Computed values

ωB97M-V/SMD//B3LYP-D4 predicts that the fourth intermediate in the aqueous cleavage of the Ti-O bond of TiF3-OSi(OH)3 (a cluster model of a silicate of Ti) by H2O2 (keeping its O-O bond) (3 further explicit waters, etchant at 1 mol/L, a path on which the metal first binds the new group; at this point: with the bond whole and a new group other than water on the metal) has a Wiberg bond order (WBO) of the titanium–oxygen bond to the leaving group of 0.16, a charge of the central Ti in Knizia's intrinsic atomic orbital scheme of 1.52 e and an IAO charge on the leaving O of -0.86 e. r2SCAN gives Y on Ru's site in amorphous Ru50Zr50 (mean over sites) (remark: not checked against measurements; a learned potential made the glass; only 1 site gave a value; sites were chosen for an easy hop of the host's atom) a vacancy exchange barrier with a neighboring Ru vacancy of 0.21 eV. HSE06 gives an O vacancy near the interface of orthorhombic Hf0.5Zr0.5O2(100) on amorphous Al2O3 (4.2 Å into the amorphous Al2O3 from interface 1, at a site bonded to 3 Al) (remark: one site in one model) a net spin polarization N↑ − N↓ in charge state 0 of 0.00 μB and a closest Al–Al distance across the vacancy at charge 0 of 2.70 angstrom. HSE06 on r²SCAN geometries predicts that an In atom (bonded to 6 O; to 5 O without the defect; 2.61 Å from the defect) at interstitial H (charge +1; as a hydroxyl; nearest metals Ga at 2.4 Å, In at 2.6 Å, Ga at 2.6 Å, In at 2.9 Å and In at 2.9 Å) in amorphous InGaZnO_x (In/Ga/Zn molar ratio 3/1/1) (remark: such values missed their lab check, which had only other elements; a learned potential made the glass) has an indium-115 quadrupolar coupling C_Q of 294 MHz. HSE06+rVV10 on r²SCAN+rVV10 geometries gives one Re atom on free-standing monolayer 1H-MoTe2 with one Mo vacancy (where it lands, in a periodic sheet of 62 atoms) a HOMO energy relative to the vacuum level on the atom's side of -5.09 eV and a lowest unoccupied level relative to vacuum on the atom side of -4.33 eV. ωB97M-V/SMD//B3LYP-D4 with no outer waters predicts that [Sc(C2H5O7P2)(H2O)4]⁰(aq) (pentagonal bipyramidal, singlet, ligand bound by 3 phosphoryl O, protonated at alcohol O and phosphoryl O; ligand, in any protonation state: 1-hydroxyethane-1,1-diphosphonate) has a Sc charge in Knizia's intrinsic atomic orbital scheme of 1.38 e, a q(1-hydroxyethane-1,1-diphosphonate), IAO of -2.10 e, a mean q_IAO per H₂O ligand of 0.18 e and a highest IAO charge on any H atom of 0.442 e. PBEsol on HSE06 geometries gives the Au_Si defect in zinc-blende SiC (3C polytype, charge 0, spin 3/2, about Td symmetry, nucleus: C with 3 Si at 1.85 Å and 1 Au at 2.12 Å, 2.12 Å from the atom with the most spin, mean of 4 alike) an A_iso(¹³C) of 7.18 MHz, an axial component b of the carbon-13 hyperfine tensor (A∥ = a + 2b) of 8.60 MHz and an atomic spin population (Voronoi partitioning) of 0.336 electrons. r2SCAN gives an O atom (bonded to 1 In and 3 Zn; 3.58 Å from the defect) at an O vacancy holding one H (charge -1; as H on metal; the missing O was bonded to 1 In, 1 Ga and 2 Zn; nearest metals Ga at 1.5 Å, Zn at 1.9 Å, In at 2.0 Å, Zn at 2.7 Å and Zn at 2.8 Å) in amorphous InGaZnO_x (In/Ga/Zn molar ratio 5/1/6) (remark: such values missed their lab check; a learned potential made the glass; it may ionize in a larger cell; metals trap two of the electrons, and in HSE06 such forms are almost never as stable as charge +1) a ¹⁷O NMR quadrupolar coupling parameter C_Q of -4.64 MHz and a η (EFG) of 0.29. r²SCAN ΔSCF on r²SCAN+rVV10 geometries gives an F atom (bonded to Ta; F-Ta 1.83 Å) of intact adsorbed TaF5 on pristine p(2×2)-reconstructed Si(100) with buckled dimers (adsorbed at a surface density of 0.85 × 10¹⁴ per cm²) (remark: not checked against measurements; partly dissociated, with a bond stretched by over 18%) a F 1s CLS, initial-state component, relative to F bonded to Ta in TaF5(g), 5-atom mean of 0.44 eV. r²SCAN+rVV10 predicts that a free-standing (010) slab of antipolar orthorhombic (Pbca) HfO2 with 6 cation layers (planes indexed using lattice constants 10.0, 5.2, 5.0 Å, surface oxygen replaced by NH, 2 on each face of the 50 Å² cell) (remark: not checked against measurements) has a layer-resolved ECoN averaged over both slab faces, cation layer 1 from the surface of 5.5, a layer-resolved ECoN averaged over both slab faces, cation layer 2 from the surface of 6.7 and a layer-resolved ECoN averaged over both slab faces, cation layer 3 from the surface of 6.8. LDA gives perovskite-phase SrZrO3 with 1 aluminum and 1 tantalum co-substituted for zirconium in every 8 formula units (most stable configuration found, fully relaxed, P-1 symmetry, pseudocubic a ≤ b ≤ c) (remark: the same calculation in PBEsol on the r2SCAN+rVV10 structure missed its lab check) a clamped-ion permittivity ε∞,a of 4.63, a b-axis optical permittivity of 4.63 and a high-frequency relative permittivity parallel to the c axis of 4.65. RPBE on r²SCAN geometries gives Ir diffusion by exchange with a vacancy in TiN (titanium nitride) in #225 (on the Ti sublattice, in a pair with one Ti vacancy) (remark: the same calculation in r2SCAN missed its lab check) a Q at fixed vacancy concentration of 3.05 eV. HSE06 ΔSCF on r²SCAN+rVV10 geometries gives a surface O atom (bonded to H and 2 Zn; accepting an H bond from O; 0.2 Å above the adsorbate-free surface's top heavy atom) beside reacted ZnEt2 (split into C2H5Zn (on O) and C2H5 (on Zn)) on hydroxylated wz-ZnO(0001) (5.6 μ-OH nm⁻²) (adsorbed at a surface density of 0.92 × 10¹⁴ per cm²) (remark: its lab check passed, but had no case like this; the slab has an unscreened polarization field; the slab's own field lowers the top's lines by roughly 0.2 eV against the substrate's; other products may be lower) an O 1s BE (vs. E_vac of the adsorbate-free surface, one-point calibration to experiment) of 534.48 eV and a XPS chemical shift of O 1s from the substrate component of 1.36 eV. LC-ωPBE-D3(BJ)/SMD//B3LYP-D4 predicts that the breaking of the Hf-O bond in a cluster model of HfO2, Hf(OH)F2-OHf(OH)3, on reaction with H3PO4 in the aqueous phase (3 additional explicit water molecules, 1 M etchant, pathway in which the metal first binds the incoming group) (remark: this method missed its lab check; in ωB97M-V/SMD it lies below a neighboring minimum, so is no barrier from that side; includes the metal's uptake of water; the metal may hold too few waters; forms with a further bridge, which can be much lower, were left out) has a Gibbs free energy of the second transition state (H transfer) relative to the separated reactants at 25 °C of -134.0 kJ/mol. HSE06-D3(BJ)//r²SCAN+rVV10 predicts that the reaction Cl* + H* → HCl(g) (recombinative desorption) at two bonded surface atoms (Al-Cl and N-H) on otherwise clean AlN(11-20) (1.07 nm² cell) (remark: not checked against measurements) has a ΔE_rxn (to separated products) of 2.71 eV. r2SCAN predicts that an H atom (neighbours Zn at 1.65 Å (which has 3 O), Ga at 1.73 Å (3 O); nearest O at 2.48 and 2.84 Å) at an O vacancy holding one H (charge 0; as H on metal; the missing O was bonded to 2 Ga and 1 Zn; nearest metals Ga at 1.7 Å, Ga at 1.8 Å, Zn at 2.0 Å, Zn at 3.8 Å and In at 3.8 Å) in glassy InGaZnO4 (remark: a learned potential made the glass; it may ionize in a larger cell; this form is never the stable one in HSE06) has a s contribution to the local spin moment in the PAW sphere of 0.061 electrons. r²SCAN ΔSCF on r²SCAN+rVV10 geometries predicts that a surface Ga atom (bonded to 2 As, and to O of the adsorbate; 0.8 Å below the adsorbate-free surface's top heavy atom) beside adsorbed atomic O on pristine In0.5Ga0.5As(110) (adsorbed at a surface density of 0.69 × 10¹⁴ per cm²) (remark: its lab check passed, but had no case like this; the alloy is an ordered stand-in; its calibration, in a metal, may not carry over; a bond of the surface opens) has a Ga 2p3/2 BE (vs. E_vac of the adsorbate-free surface, one-point calibration to experiment) of 1122.07 eV. RPBE//rev-vdW-DF2 gives HCOOH* → HCO* + OH* on N(CH3)2/Mo(110) (N(CH3)2 precoverage = 4.5 nm⁻²) (surface cell area 1.12 nm²) (remark: the layer rearranges into a higher form than its reference, and a lower one may exist; the reactant is unbound in this method, so this means little) an activation energy from the adsorbed reactant of 0.70 eV. transition-state theory on PBEsol with r²SCAN+rVV10's prefactor predicts that Al₁ on 1.5% biaxially strained (tensile) graphene (remark: the same calculation in r2SCAN+rVV10 missed its lab check on barriers) has a single-path hopping rate in the most favourable direction at 25 °C of 8.6e+09 s⁻¹, a single-path hopping rate in the most favourable direction at 100 °C of 2.6e+10 s⁻¹ and a single-path hopping rate in the most favourable direction at 250 °C of 9.2e+10 s⁻¹. PBEsol on HSE06 geometries gives an O vacancy with added N (charge +1; 5.3 Å into the amorphous Al2O3 from the interface; nearest its centre are N at 0.0 Å, O at 1.5 Å and Al at 1.9 Å) in a stack of amorphous Al2O3 on amorphous InGaZn4O7 (remark: atoms' shifts narrowly missed their lab check; one small model of the interface) a defect-induced O 1s BE shift in the initial-state approximation (one atom, 1.5 Å from the defect center) of 2.52 eV, a defect-induced Al 2p BE shift without final-state effects (one atom 1.9 Å from the defect center, lower signed value of the 2 site types there) of 0.18 eV, an initial-state Al 2p core-electron binding energy shift (ΔCEBE) induced by the defect on one atom lying 1.9 Å from its centre, the higher in value of 2 classes at that radius of 0.47 eV, a defect-induced Al 2p BE shift in the initial-state approximation (one atom, 2.0 Å from the defect center) of 0.03 eV, a defect-induced O 1s BE shift in the initial-state approximation (one atom, 2.6 Å from the defect center) of 0.18 eV and a defect-induced Al 2p BE shift in the initial-state approximation (one atom, 2.7 Å from the defect center) of 0.27 eV. r²SCAN+rVV10 predicts that β-Si3N4(10-10) with surface densities of 4.5 nm⁻² NH2 and 4.5 nm⁻² NH, following replacement of 4.5 nm⁻² NH2 with F (1.32 nm² surface cell) has a valence band maximum of the slab's upper half relative to vacuum of -6.34 eV and a LUMO energy of the top half of the slab with respect to the vacuum level of -1.63 eV. r²SCAN with a full core hole predicts that an O atom (neighbours Ga at 1.84 Å (which has 4 O), Ga at 1.88 Å (4 O), Ga at 1.92 Å (5 O); 1.85 Å from the defect) at an O vacancy (charge +2; the missing O was bonded to 2 Ga and 1 Zn; nearest metals Ga at 1.9 Å, Ga at 2.2 Å, Zn at 2.5 Å, Ga at 3.4 Å and Ga at 3.5 Å) in a-GaZnO (Ga:Zn = 2:1) (1 eV line broadening, absolute energy scale set by the measured peak of ZnO) (remark: not checked against measurements; a learned potential made the glass) has an O K-edge absorption cross section at the 1st of 2 peaks of 1.39 Mb and an O K-edge XANES peak height (absolute cross section, 2nd of 2 peaks) of 0.48 Mb. r2SCAN gives a Ga atom (neighbours O at 1.81, 1.84 and 1.93 Å; H at 1.60 Å; nearest metal Ga at 3.05 Å; 1.6 Å from the defect) at an O vacancy holding two H (charge +2; as one H on metal and a hydroxyl; the missing O was bonded to 1 In, 1 Ga and 1 Zn; nearest metals Ga at 1.7 Å, In at 2.3 Å, Zn at 2.4 Å, In at 3.3 Å and Zn at 3.4 Å) in amorphous InGaZnO_x (In/Ga/Zn molar ratio 2/1/2) (remark: not checked against measurements; a learned potential made the glass; without the cell's charged background, about 0.2 eV higher per unit of positive charge; with the core hole its sign may differ) a Ga 1s XPS binding energy shift (initial-state approximation) referenced to the mean of all Ga sites in the defect-free film of 0.67 eV and a defect-induced initial-state shift in the Ga 1s binding energy of the same atom of 0.61 eV. r²SCAN+rVV10//rev-vdW-DF2 gives SiHCl2 on silicon-terminated CoSi2(111) with a pre-existing N,N′-diisopropylacetamidinate (iPr-amd) coverage of 1.3 per nm² (1.49 nm² cell, iPr-amd: N,N'-diisopropylacetamidinate) (remark: the same calculation in rev-vdW-DF2 missed its lab check on clean surfaces; the clean surface's cell may differ in width) a coverage-induced change in adsorption energy from the clean surface (positive if weaker) of -0.25 eV.